o-hafnium oxide (Pca2_1), (Sr_Hf + C_O) complex, C1-symmetric defect at the 3-fold O site, q = +1 | PBEsol at r2SCAN's lattice | mean distance from C to 2 O neighbours (for the defect's C): 1.396 Å